First-principles data

When the reaction Si-O + H2 → Si-H + H-O of one molecule with one Si-O bond in SiCO glass without hydrogen (carbon content 9 at.%, represented by Si₄₂C₁₀O₆₄) (at one 1.61 Å bond picked as typical, with the attacked Si bonded to 4 O, and the leaving O to 2 Si at an angle of 129° to the bond) is calculated with transition-state theory on r2SCAN+rVV10 (remark: not checked against measurements; the glass is a bond-switching model; may be several orders of magnitude too high; the attacked bond doesn't fully break; no tunnelling or back reaction), the log10 of the rate constant in s⁻¹ (once the molecule is beside the bond, 25 °C) is -26.0 and the log10 of the rate per bond in s⁻¹ (in equilibrium with the gas at 1 bar, 25 °C) is -38.6.
When inward diffusion of C at the Si-terminated Mo3Si(110) surface (1.5 C atoms/nm², from its most stable site on the surface to that up to 2.15 Å deep) is calculated with BEEF-vdW + harmonic transition-state theory on rescaled rev-vdW-DF2 geometries and vibrations (remark: not checked against measurements), the log10 of the rate constant in s⁻¹ (200 °C) is 5.8, the log10 of the rate constant in s⁻¹ (300 °C) is 7.0 and the log10 of the rate constant in s⁻¹ (400 °C) is 7.9.
When the gas-phase reaction Al(N(CH3)2)(C2H5)2 → AlH(N(CH3)2)(C2H5) + C2H4 is calculated with transition-state theory on CCSD(T)//PBE0-D3(BJ) with Lindemann falloff (remark: the same calculation in ωB97M-V missed its lab check on main-group rates), the log10 of the rate constant in s⁻¹ (300 °C, in 100 Pa of N2) is -2.4.
When outward diffusion of F at the Si-terminated CoSi2(111) surface (the most weakly bound atom of an adsorbed layer of 4.0 F atoms/nm² (2 per cell), with the others left on the surface, from its most stable site 2.58 to 5.16 Å deep to that up to 2.58 Å deep) is calculated with r2SCAN+rVV10 + harmonic transition-state theory on rescaled rev-vdW-DF2 geometries and vibrations (remark: not checked against measurements; the thin clean slab is slightly more stable with its upper planes slid; a whole plane shifted sideways, so it may depend on the slab's size; the saddle leads to a state with a displaced host atom), the log10 of the rate constant in s⁻¹ (200 °C) is 9.1, the log10 of the rate constant in s⁻¹ (300 °C) is 9.7 and the log10 of the rate constant in s⁻¹ (400 °C) is 10.2.